Simulation summary

Calculations on FeZn13 [C2/m] (+3% shear strain between [100] and [010]) with GGA-PBE yield an average DOS within approximately ±0.4 eV of the Fermi level of 0.296 states/eV per atom. Calculations on ZnSn2GeO4 [Cm] (-2.4% biaxial strain in the (100) plane) with DFT-LDA yield a computed band gap of 1.21 eV. With PBE+D3(BJ), we obtain for SnPtS4 [P2/m] a directional harmonic mean hole mass ⟨1/mh*⟩⁻¹ of 0.485 mₑ. Calculations on rhombohedral VInC2 [R3m] with PET-OMAD-S (machine-learned potential) yield an average volume per atom of 13.6 Å3/atom. With GGA-PBEsol, we obtain for delafossite ScCuO2 [R-3m] (+1.5% shear strain between [11-20] and [1-100]) (remark: doubtful) a directional harmonic mean hole mass ⟨1/mh*⟩⁻¹ of 0.890 mₑ. Calculations on CuPt-ordered In2PAs with HSE06 hybrid DFT yield a computed direct band gap of 0.847 eV. Calculations on NbP [P-6m2] with GGA-PBEsol yield a theoretical density of 6.598 g/cm3, a mean nearest-neighbor separation of 2.524 Å, a lattice parameter a of 3.293 Å, a unit cell dimension c of 3.321 Å and an average nearest-neighbor distance at the 6-coordinate Nb site of 2.524 Å. Experiment gives NbP (tetragonal, I41md) a density of 6.5 g/cm³ (298 K). Calculations on K2WTlF6 [Fm-3m] with GGA-PBEsol yield a formation energy per atom of -2.04 eV atom⁻¹.